Computed values

Ag_1 on W(211) / PBEsol / shortest interatomic distance to W at the equilibrium adsorption site (lowest in energy) 2.69 angstrom / vertical adatom height in the most favourable adsorption site, referenced to the clean surface's outermost atom 1.46 angstrom / Bader partial charge at the energetically preferred site -0.29 e / magnitude of the Hirshfeld atomic spin population N↑ − N↓ of the adatom at the minimum-energy site 0.00 μB